DFT results

FeCoMnNi in Pmmm was studied in MACE-MPA-0 (machine-learned potential) (remark: without LO-TO splitting), where its maximum zone-center phonon frequency (no LO-TO splitting) equals 264 cm^-1.